DFT results

Compound	Space group	Case	Theory	Remark	Result
CsNa5As2	Immm	-	BEEF-vdW	-	min. optical phonon freq. at Γ (imag. as negative) 33.26 cm⁻¹
C7H10O5	P21	at 2 GPa	rVV10	-	min. optical phonon freq. at Γ (imag. as negative) 61.17 cm⁻¹
MgNbCu2	Fm-3m	-	PBEsol	-	min. optical phonon freq. at Γ (imag. as negative) 134.1 cm⁻¹
KGaGeO4	I-4	-	PBEsol	-	min. optical phonon freq. at Γ (imag. as negative) 115.3 cm⁻¹
trigonal Eu2MnH6	P-3m1	-	PBEsol	-	min. optical phonon freq. at Γ (imag. as negative) 104.0 cm⁻¹
orthorhombic Pd5Ni7	Cmmm	-	EAM (force field)	-	min. optical phonon freq. at Γ (imag. as negative) 65.17 cm⁻¹
tetragonal NiPd3	P4/nmm	-	PET-OMat-S (machine-learned potential)	-	min. optical phonon freq. at Γ (imag. as negative) 55.84 cm⁻¹
Nb8Au	I4/mmm	-	PBEsol	-	min. optical phonon freq. at Γ (imag. as negative) 98.35 cm⁻¹
orthorhombic CCl2Se4	Pna2_1	-	PET-OMat-S+D3(BJ) (machine-learned potential)	-	min. optical phonon freq. at Γ (imag. as negative) 14.22 cm⁻¹
C12H30I4N2	C2/m	at 6 GPa	r2SCAN	-	min. optical phonon freq. at Γ (imag. as negative) -42.49 cm⁻¹; orientationally averaged electronic relative permittivity εr,∞ 4.020; static refractive index n(0) averaged over directions 2.005
Y5Ti3Sb8	R-3m	-	MACE-MPA-0 (machine-learned potential)	-	min. optical phonon freq. at Γ (imag. as negative) 21.04 cm⁻¹
C12H10N2Te2	P1	at 3 GPa	r²SCAN+D3(BJ)	-	min. optical phonon freq. at Γ (imag. as negative) 54.75 cm⁻¹
orthorhombic Rb2PdF3I	Amm2	-	SevenNet-l3i5 (machine-learned potential)	-	min. optical phonon freq. at Γ (imag. as negative) 29.17 cm⁻¹
rhombohedral AgRh7	R-3m	-	SevenNet-l3i5 (machine-learned potential)	-	min. optical phonon freq. at Γ (imag. as negative) 34.70 cm⁻¹
tetragonal La3Mg4Y	P4/mmm	-	WC	-	min. optical phonon freq. at Γ (imag. as negative) 61.66 cm⁻¹
trigonal magnesium antimonate (MgSb2O6)	P-31m	-	SevenNet-l3i5 (machine-learned potential)	-	min. optical phonon freq. at Γ (imag. as negative) 112.6 cm⁻¹
Zn3SnSeTe3	R3m	-	MACE-MPA-0 (machine-learned potential)	-	min. optical phonon freq. at Γ (imag. as negative) -28.64 cm⁻¹
CaCoNi3O8	R-3m	-	PBEsol	-	min. optical phonon freq. at Γ (imag. as negative) 131.9 cm⁻¹
Mg4Sb2N	I4/mmm	-	PBEsol	-	min. optical phonon freq. at Γ (imag. as negative) 74.25 cm⁻¹
rhombohedral RbK2Cu3Bi2	R-3m	-	PBEsol	-	min. optical phonon freq. at Γ (imag. as negative) -52.40 cm⁻¹
Zr2HgAl	P4/mmm	-	SevenNet-l3i5 (machine-learned potential)	-	min. optical phonon freq. at Γ (imag. as negative) 65.46 cm⁻¹
CaCu2Sn2	P4/nmm	-	SevenNet-0 (machine-learned potential)	-	min. optical phonon freq. at Γ (imag. as negative) -46.19 cm⁻¹
UReB3	P63/mmc	-	MACE-MPA-0 (machine-learned potential)	-	min. optical phonon freq. at Γ (imag. as negative) 107.0 cm⁻¹
monoclinic In8Pb3	C2/m	-	PET-OMAD-S (machine-learned potential)	doubtful: it relaxed to a cell whose proportions differ from the given one's by over 8%	min. optical phonon freq. at Γ (imag. as negative) 23.01 cm⁻¹
Ti2Nb3Ni5	P4/mmm	-	PBEsol	-	min. optical phonon freq. at Γ (imag. as negative) 60.82 cm⁻¹
orthorhombic Zr3Cr2Cu	Cmmm	-	PET-OMat-S (machine-learned potential)	-	min. optical phonon freq. at Γ (imag. as negative) 48.46 cm⁻¹
tetragonal Hf4CrCN4	I4mm	-	SevenNet-l3i5 (machine-learned potential)	-	min. optical phonon freq. at Γ (imag. as negative) 68.45 cm⁻¹
orthorhombic Zn2La3YO8	Amm2	-	MACE-MPA-0 (machine-learned potential)	-	min. optical phonon freq. at Γ (imag. as negative) -188.5 cm⁻¹
monoclinic MgSbTe2Cl	C2/m	-	PET-OMAD-S (machine-learned potential)	-	min. optical phonon freq. at Γ (imag. as negative) 39.70 cm⁻¹
trigonal SiSb4Se7	P-3m1	-	BEEF-vdW	-	min. optical phonon freq. at Γ (imag. as negative) -83.33 cm⁻¹
tetragonal Ta2AuAl	I4/mmm	-	PBEsol	-	min. optical phonon freq. at Γ (imag. as negative) 98.91 cm⁻¹
trigonal SnGe5Se5Te	P3m1	-	PET-MAD-S 1.6 (machine-learned potential)	-	min. optical phonon freq. at Γ (imag. as negative) 30.38 cm⁻¹